Calculated properties

RbNaGe2I6 (space group R3); r2SCAN; net spin moment 0.0 μ_B/atom
NaBeF3 (space group P21); r2SCAN+rVV10; ρ 2.57 g/cm³; energy of cohesion 4.87 eV/atom
tetragonal Nb2SrO5 (space group I41/amd, #141), wavelength: 633, thickness: 10; PBEsol; a* 44; yellowness (b*) 23; chroma in the L*a*b* color space 50; solar absorptance αs (flat surface) 48 %; visible light transmission (VLT) at 10 nm film thickness 82 %; spectral bandwidth of optical hyperbolicity 0.45 eV
rhombohedral ZrZnN2 (space group R-3m, #166); r2SCAN+D4; ΔHf -1.2 eV/atom
rhombohedral Pt9Pd6P2 (space group R-3, #148); r2SCAN; spectral bandwidth of optical hyperbolicity 0.00 eV; chroma in the L*a*b* color space 7; CIE L* 83; a* 0.00; yellowness (b*) 7; minimum ħω_p over polarizations 2.52 eV
CsLiTiSe3 (space group Cmc21); r2SCAN, of the electrons alone; linear birefringence 0.824; refractive index n 2.598
monoclinic NbPtNBr4 (space group C2, #5); r2SCAN+rVV10; ΔHf -0.5 eV/atom
tetragonal GaZn3La (space group I4mm, #107); PBEsol; ΔHf -0.4 eV/atom
tetragonal NiLiGe (space group P4/nmm, #129); r2SCAN; atomic volume 15 Å^3/atom
Cs2AgBi (space group Cmcm); r2SCAN+rVV10; Brillouin figure (n⁷p²/ρv)_max 2061 10⁻⁹ m² s/kg; pressure derivative of the average refractive index (dn/dP) 47.08 10⁻³ per GPa; highest photoelastic stress coefficient 48.62 per TPa; maximum M2 (longitudinal acoustic mode) 211.68 10⁻¹⁵ s³/kg
rhombohedral LuSr2SbO6 (space group R-3, #148); G0W0 with spin-orbit coupling; calculated bandgap energy 6.1 eV
ScAg2Al (space group Fm-3m); r2SCAN; ΔHf -0.3 eV/atom